[r²SCAN+rVV10] I41/amd TiO2 (anatase) as a freestanding (101) slab 6 cation layers thick, 2×1 cell, bare, 2 Ga and 1 V_O per 39 Å² cell with Ga substituted for Ti, dopants in the middle layers (remark: not checked against measurements): mean effective coordination number of Ga = 5.0, mean bond length of Ga = 1.910 Å, mean Bader charge of Ga = 1.98 e, shortest distance from Ga to Ga = 2.87 Å, shortest distance from Ga to O vacancy = 2.11 Å, mean change in the bond vectors far from the dopants = 0.02 Å
[r²SCAN+rVV10] substrate-free Hf0.5Zr0.5O2 film with a thickness of 6 cation layers, cut parallel to the (100) plane of the polar Pca21 crystal, polarization on c, alternating Hf and Zr layers, (1×2) cell, bare surfaces, 2 Ga-for-Hf substitution and 1 O vacancy per 51 Å² cell, dopants in the middle layers (remark: not checked against measurements; the doped film is only metastable): mean effective coordination number of Ga = 3.95, mean bond length of Ga = 1.873 Å, mean Bader charge of Ga = 1.94 e, shortest distance from Ga to Ga = 4.95 Å, shortest distance from Ga to O vacancy = 2.35 Å, mean change in the bond vectors far from the dopants = 0.15 Å